At the a learned potential, harmonic, on a structure that the potential relaxed and DFT didn't level, HfW2B4 (Immm) shows a lowest optical phonon at Γ (negative if imaginary) by a learned potential of 145 cm⁻¹, a highest phonon at Γ without the LO shift by a learned potential of 714 cm⁻¹, a lowest phonon among the waves that double the cell (negative if imaginary) by a learned potential of -38 cm⁻¹, a most imaginary phonon (negative, or 0 if there is none) by a learned potential of -38 cm⁻¹ and a top of the phonon spectrum by a learned potential of 753 cm⁻¹.

According to a learned potential, harmonic, on a structure that the potential relaxed and DFT didn't, calcium metaborate (P21/c) has a lowest optical phonon at Γ (negative if imaginary) by a learned potential of 84 cm⁻¹, a highest phonon at Γ without the LO shift by a learned potential of 1187 cm⁻¹, a lowest phonon among the waves that double the cell (negative if imaginary) by a learned potential of 82 cm⁻¹, a most imaginary phonon (negative, or 0 if there is none) by a learned potential of 0 cm⁻¹, a top of the phonon spectrum by a learned potential of 1247 cm⁻¹ and a mean phonon frequency by a learned potential of 607 cm⁻¹.

At the a learned potential, harmonic, on a structure that the potential relaxed and DFT didn't level, Fe3Al2Si3O12 (Ia-3d) (element: Fe) shows a lowest optical phonon at Γ (negative if imaginary) by a learned potential of 108 cm⁻¹, a highest phonon at Γ without the LO shift by a learned potential of 1054 cm⁻¹, a lowest phonon among the waves that double the cell (negative if imaginary) by a learned potential of 90 cm⁻¹, a most imaginary phonon (negative, or 0 if there is none) by a learned potential of 0 cm⁻¹, a top of the phonon spectrum by a learned potential of 1054 cm⁻¹ and a mean phonon frequency by a learned potential of 471 cm⁻¹.

According to a learned potential, harmonic, on a structure that the potential relaxed and DFT didn't, Gd2SnGeO7 (Imma) has a lowest optical phonon at Γ (negative if imaginary) by a learned potential of 29 cm⁻¹, a highest phonon at Γ without the LO shift by a learned potential of 756 cm⁻¹, a lowest phonon among the waves that double the cell (negative if imaginary) by a learned potential of 36 cm⁻¹, a most imaginary phonon (negative, or 0 if there is none) by a learned potential of 0 cm⁻¹, a top of the phonon spectrum by a learned potential of 776 cm⁻¹ and a mean phonon frequency by a learned potential of 362 cm⁻¹.

According to a learned potential, harmonic, on a structure that the potential relaxed and DFT didn't, AgSr6In2O6 (I4/mmm) has a lowest optical phonon at Γ (negative if imaginary) by a learned potential of 35 cm⁻¹, a highest phonon at Γ without the LO shift by a learned potential of 452 cm⁻¹, a lowest phonon among the waves that double the cell (negative if imaginary) by a learned potential of -53 cm⁻¹, a most imaginary phonon (negative, or 0 if there is none) by a learned potential of -53 cm⁻¹ and a top of the phonon spectrum by a learned potential of 455 cm⁻¹.

According to a learned potential, harmonic, on a structure that the potential relaxed and DFT didn't, ScZr4C4O (I4/m) (element: O) has a lowest optical phonon at Γ (negative if imaginary) by a learned potential of 207 cm⁻¹, a highest phonon at Γ without the LO shift by a learned potential of 642 cm⁻¹, a lowest phonon among the waves that double the cell (negative if imaginary) by a learned potential of 122 cm⁻¹, a most imaginary phonon (negative, or 0 if there is none) by a learned potential of 0 cm⁻¹, a top of the phonon spectrum by a learned potential of 677 cm⁻¹ and a mean phonon frequency by a learned potential of 375 cm⁻¹.

At the a learned potential, harmonic, on a structure that the potential relaxed and DFT didn't level, CaTi2O5 (C2/c) shows a lowest optical phonon at Γ (negative if imaginary) by a learned potential of 95 cm⁻¹, a highest phonon at Γ without the LO shift by a learned potential of 793 cm⁻¹, a lowest phonon among the waves that double the cell (negative if imaginary) by a learned potential of 76 cm⁻¹, a most imaginary phonon (negative, or 0 if there is none) by a learned potential of 0 cm⁻¹, a top of the phonon spectrum by a learned potential of 941 cm⁻¹ and a mean phonon frequency by a learned potential of 384 cm⁻¹.

At the a learned potential, harmonic, on a structure that the potential relaxed and DFT didn't level, ordered BaHf0.875Ti0.125O3 (R-3m) shows a lowest optical phonon at Γ (negative if imaginary) by a learned potential of 57 cm⁻¹, a highest phonon at Γ without the LO shift by a learned potential of 839 cm⁻¹, a lowest phonon among the waves that double the cell (negative if imaginary) by a learned potential of 31 cm⁻¹, a most imaginary phonon (negative, or 0 if there is none) by a learned potential of 0 cm⁻¹, a top of the phonon spectrum by a learned potential of 839 cm⁻¹ and a mean phonon frequency by a learned potential of 290 cm⁻¹.